DFT results

## 4H-SiC, molybdenum interstitial (Mo_i), 4H polytype, charge +1, spin 1/2, about C3v symmetry, nucleus: Si with 4 C at 1.86 to 1.89 Å, 4.91 Å from the atom with the most spin, mean of 3 alike
PBEsol on HSE06 geometries results
spin density integrated over the atom's Voronoi cell: 0.003 electrons

## monoclinic HfO2 in P2_1/c, lanthanum–niobium complex (La_Hf–Nb_Hf), charge -1, spin 1/2, about C1 symmetry, nucleus: Nb with 7 O at 1.97 to 2.27 Å, part of the defect and with the most spin
HSE06 results
spin density integrated over the atom's Voronoi cell: 0.759 electrons
N_s↑ − N_s↓ in the atom's PAW sphere: 0.005 electrons
integrated p spin density inside the atomic PAW sphere: 0.007 electrons
d-orbital spin population in the atom's PAW sphere: 0.742 electrons

## diamond cubic Si, magnesium interstitial (Mg_i), charge +1, spin 1/2, about Td symmetry, nucleus: Si with 4 Si at 2.36 to 2.43 Å and 1 Mg at 2.78 Å, 2.78 Å from the atom with the most spin, mean of 6 alike
HSE06 results
remark: probably depends on the cell's size; sensitive to the k-mesh
spin density integrated over the atom's Voronoi cell: 0.009 electrons
N_s↑ − N_s↓ in the atom's PAW sphere: 0.002 electrons
integrated p spin density inside the atomic PAW sphere: -0.001 electrons
d-orbital spin population in the atom's PAW sphere: 0.002 electrons

## HfZrO4 in Pc, Al on Zr's site next to F on O's site, polar orthorhombic phase, Hf and Zr in alternate (001) planes, charge +1, spin 1/2, on the O site with 2 Hf and 1 Zr at a mean 2.11 Å, about C1 symmetry, nucleus: Hf with 7 O at 2.05 to 2.29 Å, 3.64 Å from the atom with the most spin
DD-PBE0 on HSE06 geometries results
remark: a lower, rearranged state exists
spin density integrated over the atom's Voronoi cell: -0.001 electrons